At the PBE level, a sheet of Pt4Se3STe4 (remark: doubtful: it includes the strain energy of another functional's geometry) shows a mixing energy relative to isostructural PtSeTe and PtSTe sheets of -1.427 meV/atom.